DFT results

Within DFT (r2SCAN), orthorhombic Zr$_2$Au$_3$Al$_5$ (Cmc2$_1$) is found to have a mean Bader basin volume (Zr) of 15.6 Å³, a mean Bader basin volume (Au) of 33.0 Å³ and a mean Bader basin volume (Al) of 9.2 Å³.